{"formula": "Ti2ZnZr3", "sg": "P4/mmm, #123", "xc": "DFT-PBEsol", "cell volume per atom [Å^3/atom]": 19.0}
{"formula": "Al2RhRu3Ti2", "sg": "I-4m2, #119", "xc": "DFT (LDA)", "average DOS within approximately ±0.2 eV of the Fermi level [states/eV per atom]": 0.490}
{"formula": "stibnite-type bismuth(III) sulfide", "case": "-0.75% biaxial strain in the (100) plane", "xc": "GW (G0W0 from r2SCAN)", "calculated Eg (direct) [eV]": 1.889, "measured": "Bi2S3 (Pnma): smallest direct gap = 1.7 eV (electrodeposited film)"}
{"formula": "La4Y2O9", "sg": "P-3m1", "xc": "DFT-PBEsol", "Debye temperature from elastic constants [K]": 339.1}
{"formula": "RaS2", "sg": "C2/c, #15", "case": "+0.8% biaxial strain in the (001) plane", "xc": "DFT-r2SCAN", "cell volume per atom [Å^3/atom]": 32.4}
{"formula": "NbCu", "sg": "P4/mmm", "xc": "DFT-PBEsol", "bulk modulus B0 [GPa]": 184}
{"formula": "Sr2Y", "sg": "R-3m, #166", "xc": "DFT-PBEsol", "E_f [eV atom⁻¹]": 0.19}
{"formula": "Br6Cs2HgSn", "sg": "R-3, #148", "case": "+3.6% biaxial strain in the (0001) plane", "xc": "DFT-PBEsol", "elastic strain energy [meV/atom]": 8.649, "average in-plane stress (tensile positive) [GPa]": 1.085}